Computed values

formula	space group	theory	calculated bandgap energy [eV]
Pb2HfTiO6	P4mm	HSE06 hybrid DFT	3.48
ScHfTi2N5	Cm	HSE06 hybrid DFT	1.69